Calculated properties

* NiAs-type IrSn: DFT-PBEsol (remark: doubtful) unit-cell edge length c 5.595 angstrom [experiment: a = 3.99, c = 5.57 Å (NiAs type (B8))]
* Pb3S2Se (P-3m1), under biaxial strain of -1% in the (0001) plane: hybrid DFT (HSE06) calculated minimum direct band gap 0.705 eV